Simulation summary

We ran r²SCAN on Nb₂RuO₆ [P4₂/mnm] and found that its crystallographic density Dx is 6.16 g/cm3, its formation energy with respect to competing phases is 65 meV per atom and its cohesive energy is 6.40 eV/atom.
We ran r²SCAN on In₂SiO₃ [C2/m] and found that its crystallographic density Dx is 4.19 g/cm3, its formation energy with respect to competing phases is 116 meV per atom and its cohesive energy is 4.92 eV/atom.